Computed values

Within r²SCAN+rVV10, Si(100)-p(2×2) + 8.5 I/nm², adsorbed on the bare buckled-dimer surface (cell area 1.18 nm²) (remark: a rebuilt layer, which a real surface needn't reach; from a provisional projection) is found to have a mean I-Si ICOHP for added I bonded to 1 Si of -5.30 eV and a mean ICOBI per I–Si bond, added I with 1 Si neighbours of 0.93.